When a freestanding sheet of MoTe2 is calculated with HSEsol, the E_vac − E_VBM is 5.29 eV. We ran HSE06 hybrid DFT on a freestanding sheet of GaSe and found that its E_vac − E_VBM is 6.39 eV. When a freestanding sheet of NiBr2 (two monolayers in the same orientation, bromine above nickel) is calculated with DFT-LDA, the E_vac − E_VBM is 6.04 eV. When RuSi2 (Fm-3m) is calculated with r2SCAN meta-GGA, the electronic DOS in a window of about ±0.4 eV centered on the Fermi energy is 0.600 states/eV per atom. We ran HSE06@PBE on Mg3Zn3SSe5 (Cm) (1/1 superlattice) and found that its theoretical VBM–CBM gap is 2.69 eV. We ran DFT (PBEsol) on PdPtNi2Zn4 (Pmmm) (1/1 superlattice) and found that its electronic DOS in a window of about ±0.4 eV centered on the Fermi energy is 0.314 states/eV per atom. We ran DFT (PBEsol) on Ta2VN3 (P-6) and found that its enthalpy of formation is -1.29 eV/atom. When a sheet of Bi2SSe2 (two layers, parallel, Se over Se) is calculated with PBE+D3(BJ), the E_vac − E_CBM is 4.99 eV. We ran LAK on Mo2TeSSe2 (R3m) (1/1 superlattice) and found that its direction-averaged hole mass m_h (harmonic mean) is 0.842 mₑ. When Ti4Ta2AlCrC4 (P-3m1) (2/2 superlattice) is calculated with DFT (PBE), the theoretical VBM–CBM gap is 0.00 eV. When a freestanding sheet of GaS (double layer, interlayer rotation 180°, S at the Ga top site) is calculated with vdW-DF-cx, the E_vac − E_VBM is 6.07 eV. We ran HSE06 hybrid DFT on a freestanding sheet of In2TeSe (two monolayers in the same orientation, selenium above tellurium) (remark: doubtful) and found that its E_vac − E_VBM is 5.45 eV. When TaSiC2 (I-42d) is calculated with DFT (PBEsol), the atomic volume is 12.0 Å3/atom. When a freestanding sheet of GaCBr (double layer, interlayer rotation 180°, Br at the Ga top site) is calculated with PBE+D3(BJ)+SOC, the workfunction is 5.50 eV. We ran PBE+D3(BJ) on a freestanding sheet of Ta2SiS2 (double layer, interlayer rotation 180°, S–S eclipsed across the interface) and found that its lattice parameter along the a axis is 3.502 Å, its mean nearest-neighbour (NN) spacing is 2.504 Å, its vertical distance between the top and bottom atoms is 15.12 Å and its centre-to-centre interlayer spacing is 9.204 Å. We ran rev-vdW-DF2 on a freestanding sheet of GeSb2STe3 (bilayer, parallel stacking, Te over Te) and found that its theoretical VBM–CBM gap is 0.00 eV.